Simulation summary

cerium tin oxide (CeSnO4) (space group #129), superlattice, 2/2 stacking by DFT-PBEsol => directionally averaged hole effective mass (harmonic mean) 1.324 m0
Hf-Sc-In compound HfSc3In4 (space group #139) by SevenNet-l3i5 (machine-learned potential) => E_form -0.39 eV atom⁻¹
La2Y2Ge2O (space group #139) by DFT-PBEsol => lowest q = 0 optical phonon frequency ν_opt (minus sign if imaginary) 78.17 cm-1, ρph(300 K) in the ab plane 151.4 μΩ·cm, phonon-limited resistivity along the c axis at room temperature 177.4 μΩ·cm, electron-phonon mass enhancement parameter λ 0.740, mean free path of electrons at room temperature 1.565 nm
Zr-Mg-Al compound Zr2MgAl (space group #47) by SevenNet-0 (machine-learned potential) (remark: doubtful: it relaxed to a cell whose proportions differ from the given one's by over 8%) => lowest q = 0 optical phonon frequency ν_opt (minus sign if imaginary) 74.51 cm-1